Al-for-Hf substitution at the (100)-plane 180° ferroelectric domain wall in o-phase (Pca2_1) HfO2, with the tetragonal pattern reversed and the polar layers in register, charge -1, defect at (0, 0, 0) of the non-polar parent's cell, one defect per 51 Å² of wall, wall moving with oxygen crossing the cation plane / HSE06 on r²SCAN+rVV10 geometries (remark: not checked against measurements; the wall slides freely from some places; uncorrected for its images' field, which can attract the wall) / overall energy barrier for the domain wall to pass the defect, easier direction: 0.377 eV / largest overall uphill energy for the domain wall to get past the defect, harder of the two directions: 0.532 eV